compound & space group & system & method & remark & result & experiment \\
\hline
Mg6Pt2Ag & P-3m1, No. 164 & - & PET-MAD-S 1.6 (machine-learned potential) & - & formation enthalpy -0.51 eV atom⁻¹ & - \\
HfZrCN & I-4m2, No. 119 & P_C, 1 out of 8 & HISS & - & DOS near EF (about ±0.4 eV) 0.199 states/eV per atom & - \\
Y2ZrZn3 & P-3m1 & neutral Zr-on-Zn antisite (8-fold site), 36-atom cell, from the pure elements & r2SCAN+SOC & - & E_form 1.77 eV & - \\
(100)-oriented PtNiGa surface & C2/m, No. 12 & film thickness 12.0 Å & PBEsol & - & work function φ 4.88 eV & - \\
CaTlI3 & P2_1/m, No. 11 & two-dimensional (2D) nanosheet, 1L nanosheet & vdW-DF-cx & doubtful & CBM effective mass 1.05 m_0 & - \\
Cs2OsCl6 (cesium hexachloroosmate(IV)) & Fm-3m, No. 225 & (110) face, film thickness 10.8 Å & HSE06 & doubtful: this k-mesh is coarse for a metal & ionization energy 6.26 eV & - \\
Ni6In2N & Fm-3m & (111) surface, 8.7 Å film & PBEsol & - & DOS near EF (about ±0.2 eV) 0.744 states/eV per atom & - \\
Zr2TaSe5Te & Cm & - & rVV10 & - & formation enthalpy -1.01 eV atom⁻¹ & - \\
Mo2Ru4CuAl & R-3m, No. 166 & - & LDA & - & DOS near EF (about ±0.2 eV) 0.297 states/eV per atom & - \\
CuB2C8N8 (copper(II) tetracyanidoborate) & C2/m, No. 12 & - & HSEsol & - & largest local magnetic moment (spin contribution) 0.797 Bohr magnetons & - \\
AuAgPd2In & Cm, No. 8 & - & PBEsol+DMFT & - & largest long-lived d-shell local moment in the paramagnetic state 0.020 Bohr magnetons; largest unscreened (instantaneous) d-shell local moment 0.634 Bohr magnetons; quasiparticle mass enhancement factor m*/mb 1.025 & - \\
Sn2Si6C2Ge5P & Cm, No. 8 & middle impurity pair & AM05 & doubtful: it includes the strain energy of another functional's geometry & energy change ΔE on forming the pair from isolated defects 0.000 eV & - \\
Ba2HfS2Se2 & I4/mmm, No. 139 & - & HSE06 & - & calculated energy band gap 1.44 eV & - \\
CuBiO3 & Pnma, No. 62 & - & PBEsol & - & Debye temperature from elastic constants 297.8 K & - \\
MgVO3 & Cmcm, No. 63 & Sb_Mg, dopant: Sb, 25% & PBEsol & - & net magnetic moment of the simulation cell (spin only) 5 Bohr magnetons; largest local magnetic moment (spin contribution) 1.310 Bohr magnetons & - \\
Sb2Se3S & Cm & - & rVV10 & doubtful & CBM effective mass 0.24 m_0 & - \\
Mg2Ac4Ni2O11N & P4/mmm & middle pair & PBEsol & - & net magnetic moment of the simulation cell (spin only) 2 Bohr magnetons; largest local magnetic moment (spin contribution) 0.521 Bohr magnetons & - \\
CuSO4 (cupric sulfate) & P2_1/m, No. 11 & - & optB86b-vdW+SOC & not the ground state & largest local magnetic moment (spin contribution) 0.582 Bohr magnetons; maximum absolute m_orb over all atomic sites 0.060 Bohr magnetons & CuSO4 (Pnma): ordered moment = 0.83 μB (for Cu, 4.2 K) \\
Hf3Ti4N7 & I4mm, No. 107 & Zr_Ti (site 4 of 4), dopant: Zr, 12.5% & HSE06 & - & DOS near EF (about ±0.4 eV) 0.308 states/eV per atom & - \\
Sc4CSb2 & I4/mmm, No. 139 & Sn_Sb, 1 out of 10 & HSE06 & - & DOS near EF (about ±0.4 eV) 0.611 states/eV per atom & - \\
ScNi6Ge4 & P-6m2, No. 187 & Ga_Ge (9-fold site), 1 out of 12 & HSE06 & - & DOS near EF (about ±0.4 eV) 0.347 states/eV per atom & - \\
Mg3SeTe2 & Cc, No. 9 & Ca_Mg (site 1 of 3), 1 out of 18 & PBE0 & - & calculated largest energy gap near the Fermi level 3.837 eV; calculated energy of the lowest unoccupied state relative to the highest occupied state 3.837 eV & - \\
(100)-oriented Zr2MoGe2 surface & P4/mbm, No. 127 & film thickness 10.2 Å & optPBE-vdW & - & DOS near EF (about ±0.2 eV) 0.870 states/eV per atom & - \\
SrSn2Te3 & Pmc2_1, No. 26 & - & LDA & - & calculated largest energy gap near the Fermi level 0.412 eV; calculated energy of the lowest unoccupied state relative to the highest occupied state 0.412 eV & - \\
NaCuMnSe2 & Cm, No. 8 & neutral Se_i, 30 atoms/cell & PBE0 & - & calculated largest energy gap near the Fermi level 1.219 eV; calculated energy of the lowest unoccupied state relative to the highest occupied state 1.219 eV; net magnetic moment of the simulation cell (spin only) 0.000 Bohr magnetons; largest local magnetic moment (spin contribution) 4.306 Bohr magnetons & - \\
(110)-oriented V3Cr surface & P4/mmm, No. 123 & film thickness 4.1 Å & HSE06 & doubtful: it includes the strain energy of another functional's geometry & surface energy per unit area 2.97 J/m2 & - \\
(100)-oriented CoGa2 surface & I4/mmm, No. 139 & film thickness 5.9 Å & r2SCAN+rVV10 & - & surface energy per unit area 1.62 J/m2 & - \\
(111)-oriented antifluorite dipotassium polonide surface & - & film thickness 4.8 Å & WC & doubtful: it includes the strain energy of another functional's geometry & surface energy per unit area 0.14 J/m2 & - \\
CoNiB2 & Pm & - & PBEsol & - & DOS near EF (about ±0.4 eV) 0.475 states/eV per atom; enthalpy of mixing ΔH_mix from the Cmcm end members NiB and CoB 5.491 meV/atom & - \\
(10-10)-oriented CoSn8 surface & P-62m, No. 189 & film thickness 20.8 Å & PBEsol & - & DOS near EF (about ±0.2 eV) 0.523 states/eV per atom & - \\
Mg2Si3O8 & C2/m & (110) surface, 9.4 Å film & SevenNet-l3i5 (machine-learned potential) & - & surface energy per unit area 1.16 J/m2 & - \\
Cu4Al3 & R-3 & Zn substituting for Cu (next to 7 Al and 7 Cu), 6.25% Zn & PBEsol & - & DOS near EF (about ±0.4 eV) 0.227 states/eV per atom & - \\